First-principles data

Q: What does HSE06-D3(BJ)//r2SCAN+rVV10 give for the etch step (*O)3Si(OSi(CH3)3) + HF(g) → (*O)3SiF + Si(CH3)3(OH)(g) (HF replacing OSi(CH3)3) on amorphous SiO2 bearing 2.1 trimethylsiloxy groups and 2.1 OH groups per nm² (Si site with initial Si-O bond lengths of 1.59, 1.61, 1.65 and 1.65 Å, cleavage of the 1.59 Å bond, 1.45 nm² surface cell) (remark: one patch of a glass that a learned potential made; one site of one small amorphous model)?
A: The calculated electronic gap of the starting thin slab model, counting surface states is 6.50 eV, the highest occupied level of the slab relative to the vacuum level before reaction is -7.68 eV, the position of the slab's lowest empty level prior to reaction, with the vacuum level set to zero is -1.18 eV, the calculated band gap Eg of the thin slab after reaction (surface states included, any gas-phase product removed) is 6.50 eV, the highest occupied eigenvalue of the reacted slab, referenced to the vacuum level, with no gas-phase products present is -7.89 eV and the lowest unoccupied energy level of the slab relative to vacuum after the reaction step and removal of any gaseous product is -1.39 eV.

Q: What does HSE06-D3(BJ)//r2SCAN+rVV10 give for the etch step (*Si)3Si(OH) + H2O(g) → (*Si)2Si(OH)2 + *SiH (H2O breaking the Si-Si back bond) on H-Si(111) surface with each top Si atom singly terminated (in-plane cell area of 1.15 nm²) (remark: its k-points omit Γ, so the gap may be too wide)?
A: The calculated electronic gap of the starting thin slab model, counting surface states is 1.84 eV, the highest occupied level of the slab relative to the vacuum level before reaction is -5.22 eV, the position of the slab's lowest empty level prior to reaction, with the vacuum level set to zero is -3.38 eV, the calculated E_gap (thin slab, incl. surface states, TS) is 1.58 eV and the calculated thin-slab band gap including surface states with the products adsorbed is 1.91 eV.